When GaV4MgC2 [P-6m2] is calculated with DFT (PBEsol), the average DOS within approximately ±0.4 eV of the Fermi level is 0.604 states/eV per atom.